According to DFT-PBEsol, rhombohedral Au2AlFeO4 [R-3m, no. 166] (remark: doubtful) has an elastic constant C44 of 38.90 GPa, a Poisson's ratio (Hill average) of 0.364, a longitudinal speed of sound in a polycrystal of 5.240 km/s, a transverse speed of sound in a polycrystal of 2.425 km/s and an elastic Debye temperature of 366.6 K.